DFT results

low quartz (silica), carbon–phosphorus defect pair (C_{O}–P_{Si}), charge +1, spin 1, about C1 symmetry, nucleus: P with 3 O at 1.53 Å and 1 C at 1.71 Å, part of the defect, 1.71 Å from the atom with the most spin by PBEsol on HSE06 geometries (remark: the isotropic part lacks core polarization; in a test radical the isotropic part was over 25% off the all-electron value) => isotropic ³¹P hyperfine coupling constant -58.0 MHz, anisotropic part of the ³¹P hyperfine tensor, (A∥ − a_iso)/2 -4.58 MHz